{"compound": "amorphous In-Ga-Zn oxide (In:Ga:Zn = 1:1:4)", "system": "Zn atom (bonded to 4 O; 3.68 Å from the defect) at an O vacancy holding one H (charge +1; as H on metal; the missing O was bonded to 1 Ga and 2 Zn; nearest metals Zn at 1.9 Å, Ga at 1.9 Å, Zn at 2.3 Å, Zn at 3.5 Å and In at 3.6 Å)", "method": "HSE06 on r2SCAN geometries", "remark": "such values missed their lab check; a learned potential made the glass", "⁶⁷Zn quadrupolar coupling constant C_Q [MHz]": -11.1}
{"compound": "the gas-phase dissociative electron attachment e⁻ + Hdmae → CH2NMe2⁻ + CH2OH", "system": "parent molecule: 2-dimethylaminoethanol", "method": "r2SCAN-D4//ωB97X-D3(BJ)", "remark": "not checked against measurements", "thermodynamic threshold energy at 0 K [eV]": 3.43}
{"compound": "reaction H2* + Br* → HBr* + H* on Si-terminated hexagonal MoSi2(10-11)", "method": "RPBE//rev-vdW-DF2", "remark": "the surface itself rearranges; DFT didn't follow the whole path", "activation barrier from reactants adsorbed at infinite separation [eV]": 1.32}
{"compound": "Mo (molybdenum)", "system": "substitutional Ti atom complexed with a single vacancy, at the energy minimum of the migration path", "method": "PBEsol", "remark": "a rival form or path lies close; this method missed its lab check", "lowest eigenvalue of the elastic dipole tensor (positive for lattice expansion) [eV]": -10.8, "middle principal value of the elastic dipole tensor P_ij (positive = expands the crystal) [eV]": -10.6, "largest principal value of the elastic dipole tensor (positive for lattice expansion) [eV]": -10.4}
{"compound": "SiClI2* → SiI2* + Cl* on the Si-terminated NbSi2(10-12) surface", "method": "optB88-vdW//rev-vdW-DF2", "remark": "not checked against measurements; the surface itself rearranges", "energy of reaction with all species adsorbed separately [eV]": -0.30}
{"compound": "fluorinated α-Al2O3(0001), with 15.3 bridging F per nm², after replacing 4.4 O per nm² by 2 F each", "system": "1.37 nm² cell", "method": "r2SCAN+rVV10", "remark": "a rebuilt layer, which a real surface needn't reach; from a provisional projection", "mean ICOHP before surface modification of the Al–F and Al–O backbonds that stay unbroken (surface Al that binds 1 of the added F atoms) [eV]": -4.59, "mean ICOHP of the unbroken Al–F and Al–O backbonds after surface modification (surface Al bound to 1 of the added F atoms) [eV]": -4.83}
{"compound": "gas-phase dissociation MgCl(OSiMe3) → Mg(OSiMe3) + Cl", "method": "B2GP-PLYP-D3(BJ)//ωB97X-D3(BJ)", "remark": "not checked against measurements", "energy required to break the bond at T = 0 K [eV]": 4.70}
{"compound": "monoclinic hafnium oxide", "system": "O vacancy complexed with the O vacancy, charge -1, spin 1/2, on the O site with 4 Hf at a mean 2.20 Å and the O site with 4 Hf at a mean 2.20 Å, about Ci symmetry, nucleus: Hf with 6 O at 2.04 to 2.26 Å, 3.32 Å from the atom with the most spin, mean of 2 alike", "method": "HSE06", "remark": "hardly checked against measurements for such a metal; the orbital term is left out, and may be large; the isotropic part lacks core polarization", "isotropic component of the ¹⁷⁷Hf hyperfine tensor [MHz]": -13.1, "dipolar ¹⁷⁷Hf hyperfine coupling constant T (A∥ = a_iso + 2T) [MHz]": 2.88}
{"compound": "wurtzite AlN", "space_group": "P63mc", "system": "As on N's site, charge +1, 1 unpaired electron", "method": "r2SCAN", "radial distance R of the 3 nearest Al atoms from As [Å]": 2.26, "k_stretch(As–Al) for the 3 nearest Al atoms [eV/Å²]": 12.2, "distance between As and its 4th closest Al neighbour [Å]": 2.45, "bond-stretching force constant k between As and its 4th closest Al atom [eV/Å²]": 4.8}
{"compound": "amorphous SiO2 film surface with an areal OH density of 4.1/nm²", "system": "reaction O-H* + MoOCl4 → O-MoOCl3* + HCl at a full inhibitor layer of bis(dimethylamino)dimethylsilane (bound by SiMe2(NMe2)2 + H* → SiC4H12N* + C2H7N; 2.1 per nm²), less one molecule per cell,, 1.45 nm² surface unit cell, gas-phase pressure of 10 Pa", "method": "transition-state theory on r2SCAN+rVV10", "remark": "not checked against measurements; one patch of a glass that a learned potential made; the reference layer relaxed to a lower form; the slab has a lower form; with estimated vibrations", "log10(k_−1/s⁻¹) for the reverse step at 400 °C": 9.1, "Arrhenius-form activation energy for release of the gaseous product from the surface at 400 °C [eV]": 0.34, "log10 A (s⁻¹) for desorption of the gaseous product at 400 °C": 15.7, "log10 k_des (k_des in s⁻¹) for the gaseous product at 400 °C": 13.1, "log10 of the fraction of impinging molecules that react at 400 °C": -4.9}
{"compound": "the gas-phase reaction Ga(NMe2)3 + NH3 → Ga(NH2)(NMe2)2 + HNMe2", "method": "ωB97M(2)//PBE0-D3(BJ)", "remark": "not checked against measurements", "heat of reaction at 298 K (ΔH, negative if exothermic) [kJ/mol]": -0.1}
{"compound": "gas-phase dissociative electron attachment e⁻ + RuEt(CO)2 → Ru(CO)2 + C2H5⁻", "method": "PBE0-D3(BJ)//ωB97X-D3(BJ)", "remark": "not checked against measurements", "thermodynamic threshold energy at 0 K [eV]": 2.94}
{"compound": "gaseous MoCp(NH2)2", "system": "name: diamido(cyclopentadienyl)molybdenum", "method": "ωB97M-V//ωB97X-D3(BJ)", "remark": "a ground state's spin is unsure", "doublet–quartet electronic energy gap (E_D − E_Q) [eV]": -0.01}
{"compound": "a-HfO2/a-InGa3Zn2O8 stack", "system": "Ga atom (bonded to 5 O at 1.82 to 2.03 Å; 4.1 Å from the defect's centre; 2.2 Å into the amorphous InGa3Zn2O8 from the interface) at C on O's site with added H (charge +4; spin moment 1 μB; 1.0 Å into the amorphous InGa3Zn2O8 from the interface) in a stack", "method": "HSE06 ΔSCF", "remark": "atoms' shifts narrowly missed their lab check; one small model of the interface; the mean of any spin-split line; includes a wider rearrangement of the stack; atoms move off their sites; a lower structure may be missing", "core-level shift (CLS) of Ga 2p from its mean binding energy inside the pristine (defect-free) amorphous InGa3Zn2O8 [eV]": -0.01}
{"compound": "β-Si3N4(0001) with 6.0 NH2 and 6.0 NH per nm²", "system": "reaction N-SiCl3* + NH3 → N-SiCl2(NH2)* + HCl (co-reactant's ligand exchange; following N-H* + SiCl4 → N-SiCl3* + HCl; the grafted Si is bonded to one NH of the surface), 1.50 nm² cell", "method": "ωB97M-V//r2SCAN+rVV10", "remark": "r2SCAN+rVV10 missed its lab check on barriers", "transition-state energy relative to the adsorbed state [eV]": 0.63, "relative energy of the transition state (zero = separated reactants) [eV]": 0.29, "reverse activation energy from the adsorbed products [eV]": 1.05, "energetic span δE, max(E_j − E_i) with state j after state i, desorption included [eV]": 1.01}
{"compound": "a-Si2N2O (1.7 NH2 nm⁻², 3.4 OH nm⁻², 3.4 NH nm⁻²)", "system": "etch step (*NH)(*O)SiF2 + HCl(g) → (*O)SiClF2···*NH2 (HCl adding across the Si-N back bond; once the site has reacted with 1 HF), site: Si, initial bonds (Å): F 1.58, F 1.60, O 1.62, N 1.68, cell area (nm²): 1.18", "method": "rev-vdW-DF2//r2SCAN+rVV10", "remark": "not checked against measurements; its edge-sharing tetrahedra may be unusually reactive; one patch of a glass that a learned potential made; one site of one small amorphous model; other bonds change too; the surface is metastable, as it has a lower form", "reaction energy from separated reactants to product [eV]": -0.35}
{"compound": "amorphous Al2O3 layer between TaN(001) electrodes", "system": "heterointerface 1", "method": "LAK", "remark": "one small model of the interface; the same calculation in HSE06 failed its lab check", "metal–dielectric conduction band offset (CBO) relative to E_F [eV]": 0.37}
{"compound": "bare W(110)", "system": "HfI4 adsorbed on a full inhibitor layer of aniline (bound by aniline → C6H6N* + ½ H2; 2.0 per nm²), less one molecule per cell,, 1.48 nm² cell", "method": "rev-vdW-DF2//r2SCAN+rVV10", "remark": "not checked against measurements", "adsorption energy of the intact molecule, negative when bound [eV]": -4.14}
{"compound": "interstitial oxygen impurity just beneath the (0001) face of ruthenium", "system": "1.7 O/nm², most stable site at depth ≤ 2.15 Å", "method": "RPBE on rescaled rev-vdW-DF2 geometries", "remark": "the same calculation in rev-vdW-DF2 missed its lab check on pure metals", "reaction energy for H2O(g) → O(absorbed) + H2(g) (negative if exothermic) [eV]": 3.45, "energy relative to adsorbed O [eV]": 3.69}
{"compound": "tetragonal In1 Ni2 Y2", "space_group": "No. 127", "system": "r2SCAN-relaxed structure", "method": "r2SCAN + Boltzmann transport with a constant relaxation time", "remark": "this method missed its lab check on Hall coefficients for a constant mean free path; a component's sign depends on the scattering that is assumed", "ordinary R_H (B ∥ a, B → 0, 295 K) [×10⁻¹⁰ m³/C]": -0.923, "295 K low-field ordinary Hall coefficient (B along c, electrons negative, holes positive) [×10⁻¹⁰ m³/C]": -1.87, "ordinary Hall effect (OHE) coefficient averaged over orientations at 295 K (weak field, negative for electrons) [×10⁻¹⁰ m³/C]": -1.24}
{"compound": "clean TiSi2(001) with the C54 structure", "system": "reaction [C4H9S]* + Ru(tmm)(CO)3 → [C4H9S]Ru(tmm)(CO)2* + CO (Ru(tmm)(CO)3 = tricarbonyl(trimethylenemethane)ruthenium) at a full inhibitor layer of butanethiol (bound by BuSH → C4H9S* + H*; 5.1 per nm²), less one molecule per cell,, slab cell with a surface area of 1.57 nm²", "method": "r2SCAN+rVV10", "remark": "an unconfirmed saddle; the slab has a lower form", "Bader net atomic charge of the reacting S at the saddle point [e]": -0.52, "Bader net atomic charge of the reacting Ru at the saddle point [e]": 0.85, "Bader net atomic charge of the reacting C at the saddle point [e]": 1.13}
{"compound": "interstitial H in amorphous In-Ga-Zn oxide (In:Ga:Zn = 1:2:1)", "system": "mean over sites", "method": "DD-PBE0", "remark": "a learned potential made the glass; not checked against measurements; some of its traps are shallow in r2SCAN, and may ionise in a larger cell", "(+/-) thermodynamic transition level below the conduction band edge [eV]": -0.08, "E_c − E(+1/-1), both charge states taken after any downhill hop [eV]": -0.09}
{"compound": "a-InGaZnO4 at a low density of 5.53 g/cm³", "system": "Ga atom (neighbours O at 1.86, 1.89 and 1.92 Å; H at 1.54 Å; nearest metal Ga at 2.75 Å; 1.54 Å from the defect) at an O vacancy holding one H (charge -1; as H on metal; the missing O was bonded to 3 In and 1 Ga; nearest metals Ga at 1.9 Å, In at 2.6 Å, In at 2.7 Å, In at 3.1 Å and Ga at 3.2 Å)", "method": "r2SCAN ΔSCF", "remark": "not checked against measurements; a learned potential made the glass; metals trap two of the electrons, and in HSE06 such forms are almost never as stable as charge +1; includes a lasting rearrangement of the glass; without the cell's charged background, about 0.2 eV higher per unit of positive charge", "Ga 2p core-level binding energy shift relative to the Ga average in the defect-free film [eV]": 0.33}
{"compound": "hexagonal Cs1 K2", "space_group": "No. 194", "system": "r2SCAN-relaxed structure", "method": "LAK", "ballistic-limit conductance per cross-sectional area, current crossing the (0001) plane [×10¹⁵ S/m²]": 0.199, "ballistic-limit conductance per cross-sectional area, current crossing the (10-10) plane [×10¹⁵ S/m²]": 0.191, "ballistic-limit conductance per cross-sectional area, current crossing the (11-20) plane [×10¹⁵ S/m²]": 0.190, "ballistic-limit conductance per cross-sectional area, current crossing the (10-11) plane [×10¹⁵ S/m²]": 0.202}
{"compound": "the reaction SiCl3N(C(CH3)(NCH3))(CH3)* → SiCl2N(C(CH3)(NCH3))(CH3)* + Cl* on Si-terminated MnP-type RhSi(011) (axes b < a < c)", "method": "r2SCAN+rVV10//rev-vdW-DF2", "remark": "the same calculation in rev-vdW-DF2 missed its lab check; a lower, chelated state may have been missed; the saddle is mainly another motion than the bond's breaking", "activation energy from the adsorbed reactant [eV]": 0.54}
{"compound": "bare (100) face of TiN", "system": "reaction [C4H10O3Si]H* + MoO2Cl2 → [C4H10O3Si]MoOCl2(OH)* at a full inhibitor layer of butyltrihydroxysilane (bound by Si(nBu)(OH)3 → SiC4H11O3* + ½ H2; 5.6 per nm²), 1.78 nm² surface unit cell, gas-phase pressure of 10 Pa", "method": "transition-state theory on r2SCAN+rVV10", "remark": "not checked against measurements; a higher saddle may lie on the way; with estimated vibrations", "E_a(from adsorbed state, 400 °C) in the Arrhenius rate law [eV]": 2.13, "log10 of the first-order pre-exponential factor for reaction of the adsorbed species in s⁻¹ at 400 °C": 10.5, "log k (base 10, k in s⁻¹) for the surface reaction from the adsorbed state at 400 °C": -5.4, "log10(k_−1/s⁻¹) for the reverse step at 400 °C": 11.7, "log10 of the one-way (forward) rate per site in s⁻¹ at 400 °C, with no reverse reaction": -15.8}
{"compound": "amorphous Al2O3 between Pt(111) electrodes", "system": "Pt atom (bonded to 12 Pt at 2.71 to 2.83 Å; 4.5 Å into the electrode from the electrode's outer plane) in a stack", "method": "r2SCAN", "remark": "one small model of the interface", "Bader charge on Pt in the ground state [e]": 0.02}
{"compound": "gas-phase reaction CH3CH(CH3)NCHCHO → CH3CHNCHCHO + CH3", "method": "a collision-limit estimate on r2SCAN-D4//PBE0-D3(BJ) with Lindemann falloff", "remark": "not checked against measurements", "log10 of the upper limit to the rate constant in s⁻¹ at 300 °C in 100 Pa of N2": -3.3}
{"compound": "the Sc adatom on Al/Sc-terminated C15 Al2Sc(110)", "system": "ideal cut, lowest-energy termination", "method": "PBEsol", "remark": "the same calculation in r2SCAN missed its lab check on pure metals' adatoms; its lowest form is Sc on Al's site plus Al adatom; no saddle was resolved above the path's highest minimum; the saddle point is unconfirmed; uses lower magnetic states in which it wasn't relaxed; this ideal face wouldn't be stable in equilibrium", "migration barrier along [-110] [eV]": 1.78, "activation energy for diffusion along [-110] (formation + migration), stoichiometric crystal at 300 °C [eV]": 2.47, "migration energy barrier E_m along [-110] with respect to the path's lowest metastable configuration [eV]": 1.40}
{"compound": "Si40O40N18C10H14 model of amorphous SiOCN with 11 at.% hydrogen", "system": "reaction Si-O + H2O → Si-OH + H-O of one molecule with one Si-O bond, saddle-point configuration for one bond chosen for a low-lying TS, originally 1.68 Å long, with target Si attached to 2 O and 2 C and departing O to 2 Si at 133° relative to the bond", "method": "r2SCAN+rVV10", "remark": "the glass is a bond-switching model; the attacked bond doesn't fully break", "partial charge of the attacked silicon from Bader analysis [e]": 3.01, "Bader charge of the leaving oxygen [e]": -1.56, "Bader charge on the O atom of the molecule [e]": -1.42, "Bader charge on the transferred H atom [e]": 0.65}
{"compound": "cubic Cu (copper)", "space_group": "No. 225", "system": "titanium replacing copper at the pure edge (1/2)⟨110⟩ dislocation, b = 1/2⟨110⟩, line direction ⟨112⟩, slip plane (111), defect spacing of 8.7 Å along the line", "method": "PBEsol", "shortest bond length of Ti at the dislocation core [Å]": 2.5, "Löwdin atomic charge of Ti at the dislocation core [e]": -0.07, "distance r from the core center, most stable site [Å]": 4.3, "excess Voronoi volume of the lowest-energy site, evaluated in the undecorated dislocation core [%]": 5.9}
{"compound": "gaseous CF3CH2⁺", "system": "singlet, rearranged, cation of: 2,2,2-trifluoroethyl radical", "method": "ωB97X-D3(BJ)", "Hirshfeld q_min(F) [e]": -0.03, "maximum Hirshfeld atomic charge q_max(F) [e]": 0.13}